Computed values

Q: What does PBEsol on HSE06 geometries give for a vanadium dopant on a Hf site in zircon-type HfSiO4 (charge -2, spin 3/2, about C2v symmetry, nucleus: V with 6 O at 2.12 to 2.22 Å, part of the defect and with the most spin) (remark: transition-metal guests' couplings missed their lab check; the orbital term is left out, and may be large)?
A: The A_iso(⁵¹V) is -132 MHz and the axial anisotropy (A∥ − A_iso)/2 of the ⁵¹V hyperfine tensor is -4.94 MHz.

Q: What does DD-PBE0 on HSE06 geometries give for a vanadium dopant on a Si site paired with a Si-on-C antisite in 4H-SiC (4H polytype, charge -1, spin 1, on the quasi-cubic site of C and the quasi-cubic site of Si, about C3v symmetry, nucleus: V with 4 C at 2.00 to 2.42 Å and 4 Si at 2.28 to 2.65 Å, part of the defect and with the most spin) (remark: transition-metal guests' couplings missed their lab check; the orbital term is left out, and may be large)?
A: The A_iso(⁵¹V) is -53.8 MHz and the axial anisotropy (A∥ − A_iso)/2 of the ⁵¹V hyperfine tensor is 36.8 MHz.

Task: estimate the HSE result for vanadium (V, which isn't a vacancy) on Hf's site in monoclinic HfO2 in P21/c (charge -1, spin 1, about C1 symmetry, nucleus: V with 7 O at 2.02 to 2.30 Å, part of the defect and with the most spin) (remark: transition-metal guests' couplings missed their lab check; the orbital term is left out, and may be large).
Answer: A_iso(⁵¹V) -141 MHz and axial anisotropy (A∥ − A_iso)/2 of the ⁵¹V hyperfine tensor 22.3 MHz